Computed values

Crystal	System	Functional	Remark	Result
bare W(110)	surface W atom (bonded to 10 W, and to Al of the adsorbate; level with the adsorbate-free surface's top heavy atom; one of 2 alike) beside the adsorbed product of the step AlMe2(OiPr) → AlMe(OiPr)* + Me*, coverage 0.88 per nm²	PBEsol ΔSCF on r2SCAN+rVV10 geometries	its lab check passed, but had no case like this; the product may have lower forms	W 4f7/2 BE (vs. E_F, one-point calibration to experiment) 30.99 eV; tungsten 4f7/2 core-electron binding energy shift (ΔCEBE) from the same level in the substrate -0.40 eV
bare (010) surface of NiSi (space group Pnma, b < a and b < c)	W atom (bonded to 4 N, and to Ni of the surface) of intact adsorbed W(NtBu)2(NMe2)2, coverage 0.44 per nm²	PBEsol ΔSCF on r2SCAN+rVV10 geometries	its lab check passed, but had no case like this; the thin slab distorts; the surface is metastable, as it has a lower form; partly dissociated, with a bond stretched by over 18%; its calibration, in a metal, may not carry over; less sure for a transition metal in a compound	W 4f7/2 BE (vs. E_F, one-point calibration to experiment) 32.39 eV
clean α-Al₂O₃(0001)	W atom (bonded to O and 4 Cl, and to O of the surface) of intact adsorbed WOCl4, coverage 0.73 per nm²	r2SCAN ΔSCF on r2SCAN+rVV10 geometries	its lab check passed, but had no case like this; partly dissociated, with a bond stretched by over 18%; its calibration, in a metal, may not carry over; at best metastable, as a reacted form is lower; a bond of the surface opens; less sure, as electrons probably drifted into a level that the hole pulls down; functionals disagree widely; less sure for a transition metal in a compound	W 4f7/2 binding energy (referenced to the vacuum level of the adsorbate-free surface, calibrated to one measured line) 41.18 eV
clean, distorted cubic TaN(100) surface	W atom (in C12H30N4W; bonded to 4 N, and to N of the surface) of reacted W(NtBu)2(NMe2)2 (split into C10H24N3W (on N and Ta) and C2H6N (on Ta)), coverage 0.65 per nm²	RPBE ΔSCF on r2SCAN+rVV10 geometries	its lab check passed, but had no case like this; the thin slab distorts; the surface is metastable, as it has a lower form; the slab is probably too thin, so it may be 0.4 eV off; its calibration, in a metal, may not carry over; other products may be lower; less sure for a transition metal in a compound	W 4f7/2 BE (vs. E_F, one-point calibration to experiment) 32.44 eV
hydroxylated (111) surface of MgO with a bridging OH coverage of 13.1 nm⁻²	W atom (in F5W; bonded to 5 F, and to O of the surface) of reacted WF6 (split into F5OW (with O from the slab, with no bond to the surface) and F (on Mg)), coverage 1.09 per nm²	PBEsol ΔSCF on r2SCAN+rVV10 geometries	its lab check passed, but had no case like this; its calibration, in a metal, may not carry over; other products may be lower; less sure, as electrons probably drifted into a level that the hole pulls down; less sure for a transition metal in a compound	W 4f7/2 binding energy (referenced to the vacuum level of the adsorbate-free surface, calibrated to one measured line) 39.35 eV
orthorhombic Hf0.5Zr0.5O2 between W(001) electrodes with 6.0 more O per nm²	W atom (bonded to 1 N at 1.90 Å, 1 O at 1.94 Å and 5 W at 2.61 to 3.27 Å; bonded to the added N; in the electrode's outer plane that the polarization points towards) at interstitial N (in the electrode's outer plane that the polarization points towards) in a stack	PBEsol ΔSCF on r2SCAN geometries	atoms' shifts narrowly missed their lab check; one small model of the interface; the stack has a lower, rebuilt form; atoms move off their sites	Fermi-level-referenced W 4f7/2 binding energy (calibrated with one measured line) 31.49 eV; W 4f BE shift vs. the mean BE inside the defect-free electrode 0.44 eV; initial-state component of the W 4f binding-energy shift, referenced to the average peak position inside the electrode in the defect-free structure 0.55 eV; contribution of final-state effects to the tungsten 4f XPS shift from the mean peak position inside the electrode of the defect-free system -0.11 eV
W(110)–monoclinic HfO₂(010)–W(110) junction with O added at an areal density of 5.6 nm⁻²	W atom (bonded to 1 H at 1.86 Å and 10 W at 2.66 to 3.23 Å; bonded to the added H; 2.1 Å into the electrode from the electrode's outer plane) at interstitial H (3.3 Å into the electrode from the electrode's outer plane) in a stack	PBEsol ΔSCF on r2SCAN geometries	atoms' shifts narrowly missed their lab check; one small model of the interface	Fermi-level-referenced W 4f7/2 binding energy (calibrated with one measured line) 31.25 eV; W 4f BE shift vs. the mean BE inside the defect-free electrode 0.11 eV; initial-state component of the W 4f binding-energy shift, referenced to the average peak position inside the electrode in the defect-free structure 0.12 eV; contribution of final-state effects to the tungsten 4f XPS shift from the mean peak position inside the electrode of the defect-free system -0.01 eV
surface-hydroxylated m-HfO₂(-111) (2.3 OH_t and 2.3 OH_br per nm²)	W atom (bonded to 6 Cl, and to O of the surface) of intact adsorbed WCl6, coverage 0.76 per nm²	PBEsol ΔSCF on r2SCAN+rVV10 geometries	its lab check passed, but had no case like this; its calibration, in a metal, may not carry over; at best metastable, as a reacted form is lower; a bond of the surface opens; less sure, as electrons probably drifted into a level that the hole pulls down; less sure for a transition metal in a compound	W 4f7/2 binding energy (referenced to the vacuum level of the adsorbate-free surface, calibrated to one measured line) 40.54 eV
(10-10)-oriented AlN whose outermost Al atoms each carry one OH and whose outermost N atoms each carry one H	W atom (bonded to 6 F, and to O of the surface) of intact adsorbed WF6, coverage 1.08 per nm²	r2SCAN ΔSCF on r2SCAN+rVV10 geometries	its lab check passed, but had no case like this; the surface is metastable, as it has a lower form; partly dissociated, with a bond stretched by over 18%; its calibration, in a metal, may not carry over; at best metastable, as a reacted form is lower; a bond of the surface opens; less sure, as electrons probably drifted into a level that the hole pulls down; functionals disagree widely; less sure for a transition metal in a compound	W 4f7/2 binding energy (referenced to the vacuum level of the adsorbate-free surface, calibrated to one measured line) 42.32 eV